hexagonal HfCoGa (space group P-62m, no. 189)
functional: DFT-r2SCAN
D(E_F) with spin-orbit interaction: 0.56 per eV per atom

FeAlO3 (space group Pna21)
functional: DFT-HSE06
largest magnitude of the magnetisation integrated over one Fe-centred atomic sphere: 3.90 μB

monoclinic Pd2AsSe (space group P21/c, no. 14)
functional: DFT-r2SCAN
avg. Bader vol. (Pd): 16.8 Å3
avg. Bader vol. (As): 17.2 Å3
avg. Bader vol. (Se): 21.9 Å3

rhombohedral RbNa2BiCl6 (space group R3, no. 146)
functional: r2SCAN+rVV10
avg. Bader vol. (Rb): 28.6 Å3
avg. Bader vol. (Na): 9.1 Å3
avg. Bader vol. (Bi): 21.2 Å3
avg. Bader vol. (Cl): 35.6 Å3

hexagonal Li2Ba2BiP (space group P-6m2, no. 187)
functional: r2SCAN shifted to the HSE06 gap with spin–orbit coupling
static index of refraction (electronic only): 2.99
optical dielectric constant: 8.92
n(589 nm): 3.65
Δn (long-wavelength limit): 0.208
optical birefringence at 589 nm: 0.488
photon energy hν at the 1 per micron onset of direct absorption: 1.13 eV

Li4Cr2(HPO4)3(PO4) (space group P1)
functional: r2SCAN+U
number of electrons in occupied 2p states per O atom: 4.9
occupied O 2p band centre relative to the VBM: -5.90 eV

tetragonal TaNbRhAu (space group P4mm, no. 99)
functional: DFT-r2SCAN
number of electrons in occupied 5d states per Au atom: 9.5
E_F-referenced center of mass of the occupied Au 5d partial DOS: -5.53 eV

tetragonal Hf2CrAl (space group P4/mmm, no. 123)
functional: DFT-r2SCAN
D(E_F): 0.61 per eV per atom

tetragonal Hf2V2Rh (space group I4/mmm, no. 139)
functional: DFT-r2SCAN
D(E_F): 0.77 per eV per atom

tetragonal LiCuU2O2Se2 (space group P-4m2, no. 115)
functional: DFT-r2SCAN
density-of-states mass of conduction electrons: 1.0 m₀
CB effective density of states at 300 K: 2.6e+19 cm^-3
splitting between the lowest CB and the next like-spin CB: 0.08 eV
hole effective mass m_p*: 8.4 m₀
valence band DOS mass: 9.0 m₀
effective DOS N_v (T = 300 K): 6.8e+20 cm^-3

orthorhombic Gd3OsO7 (space group Amm2, no. 38)
functional: DFT-r2SCAN
electron effective mass along [100]: 0.52 m₀
electron effective mass along the b axis: 2.1 m₀
electron m* (∥ c): 3.2 m₀

tetragonal BaMg2Si (space group P4/nmm, no. 129)
functional: DFT-r2SCAN
shortest Mg–Si bond length: 2.79 Å
shortest Ba–Si bond length: 3.44 Å

cubic Ca3Co4P4 (space group I-43m, no. 217)
functional: DFT-r2SCAN
average volume per atom: 15.4 Å^3/atom

cubic Cr2SnTe4 (space group Fd-3m, no. 227)
functional: r2SCAN+rVV10
number of electrons in occupied 3d states per Cr atom: 4.9
E_F-referenced center of mass of the occupied Cr 3d partial DOS: -2.55 eV
number of electrons in occupied 5s states per Sn atom: 1.7
E_F-referenced center of mass of the occupied Sn 5s partial DOS: -7.16 eV
number of electrons in occupied 5p states per Sn atom: 2.1
number of electrons in occupied 5s states per Te atom: 1.8

hexagonal Hf3SnN2 (space group P63/mmc, no. 194)
functional: DFT-r2SCAN
CIE L*: 83
CIELAB a*: 0.00
CIE b*: 2
metric chroma C*_ab: 2

orthorhombic RbSrInTe3 (space group Cmcm, no. 63)
functional: r2SCAN+rVV10
E_form: -1.23 eV/atom

triclinic KCo(SO4)2 (space group P-1, no. 2)
functional: r2SCAN+U
abs(C_Q) for Co: 184 MHz
highest NQR transition frequency for Co: 39.3 MHz
EFG V_zz (S): -3.10 ×10²¹ V/m²
(V_xx − V_yy)/V_zz at the S site: 0.55
abs(C_Q) for S: 5.21 MHz
highest NQR transition frequency for S: 2.73 MHz

monoclinic LiAcUO5 (space group C2/c, no. 15)
functional: DFT-r2SCAN
density-of-states mass of conduction electrons: 22 m₀
CB effective density of states at 300 K: 2.6e+21 cm^-3
energy of the next conduction band above the lowest one: 0.00 eV
hole effective mass m_p*: 1.5 m₀
valence band DOS mass: 1.9 m₀
effective DOS N_v (T = 300 K): 6.6e+19 cm^-3

tetragonal Sc2Rh5InB2 (space group P4/mbm, no. 127)
functional: DFT-r2SCAN
avg. Bader vol. (Sc): 10.1 Å3
avg. Bader vol. (Rh): 17.5 Å3
avg. Bader vol. (In): 15.4 Å3
avg. Bader vol. (B): 7.6 Å3

hexagonal Mg3Au (space group P63/mmc, no. 194)
functional: DFT-r2SCAN
theoretical E_gap: 0.00 eV

triclinic Mn12O7F17 (space group P1, no. 1)
functional: r2SCAN+U
44 component of the elastic stiffness tensor in Voigt notation: 37.8 GPa
55 component of the elastic stiffness tensor in Voigt notation: 43.3 GPa
66 component of the elastic stiffness tensor in Voigt notation: 60.5 GPa
14 component of the elastic stiffness tensor in Voigt notation: 0.4 GPa
15 component of the elastic stiffness tensor in Voigt notation: -5.4 GPa
16 component of the elastic stiffness tensor in Voigt notation: -15.6 GPa

tetragonal Fr2CuBrCl6 (space group I4/mmm, no. 139)
functional: r2SCAN+rVV10
shortest Cu–Cl bond length: 2.19 Å
shortest Br–Cl bond length: 2.39 Å
shortest Fr–Cl bond length: 3.78 Å

Li2TiV2O6 (space group P-1)
functional: r2SCAN+U
average electron effective mass: 3.00 m₀

monoclinic La3O3(AsO4) (space group C2/m, no. 12)
functional: DFT-r2SCAN
shortest As–O bond length: 1.68 Å
shortest La–O bond length: 2.34 Å

monoclinic Cs3Rb4AgF8 (space group C2/m, no. 12)
functional: DFT-r2SCAN
E_hull: 53 meV/atom
energy of cohesion: 3.54 eV/atom
theoretical density: 4.45 g/cm³

monoclinic La8Mg2In (space group C2/m, no. 12)
functional: DFT-r2SCAN
CIE L*: 86
CIELAB a*: -1
CIE b*: 2
metric chroma C*_ab: 2

tetragonal TiV2Cr (space group P4/mmm, no. 123)
functional: DFT-r2SCAN
shortest V–Cr bond length: 2.56 Å
shortest Ti–V bond length: 2.73 Å

orthorhombic CuAl (space group Pmmn, no. 59)
functional: DFT-r2SCAN
width of the hyperbolic frequency range: 0.00 eV
average interband contribution to Im(ε) in the 800–2500 nm range: 45

BiIn3Te4 (space group Immm)
functional: r2SCAN+rVV10
D(E_F) with spin-orbit interaction: 0.53 per eV per atom

monoclinic Ba6Co7F26 (space group Cm, no. 8)
functional: DFT-HSE06
theoretical E_g (direct): 4.78 eV

tetragonal Nb14ZnSn (space group P4/mmm, no. 123)
functional: DFT-r2SCAN
Im ε_inter at ħω = 0.5 eV: 91
Im ε_inter at ħω = 0.75 eV: 52
Im ε_inter at ħω = 1 eV: 55
Im ε_inter at ħω = 1.25 eV: 48
Im ε_inter at ħω = 1.5 eV: 39
Im ε_inter at ħω = 2 eV: 26

monoclinic Sr2La2CuMnO8 (space group C2/m, no. 12)
functional: r2SCAN+U
K/G: 1.86
longitudinal wave velocity: 6.26 km/s
transverse speed of sound: 3.51 km/s
Debye velocity: 3.90 km/s
T_Debye: 491 K
minimum phonon thermal conductivity: 1.3 W/m-K